Calculated properties

TiCo2Al2 in I4mm, -2% uniaxial strain along [100] / DFT (PBE) / density of states within about 0.2 eV of the Fermi level 0.694 states/eV per atom